Computed values

With HSE06 on r2SCAN geometries, we obtain for an O atom (bonded to 1 In, 1 Ga and 1 Zn at 1.86 to 2.10 Å) in low-density a-InGaZnO4 (ρ = 5.53 g/cm³) (pristine, quenched model 8) (remark: such values missed their lab check; a learned potential made the glass) a quadrupole coupling C_Q of ¹⁷O of 4.57 MHz.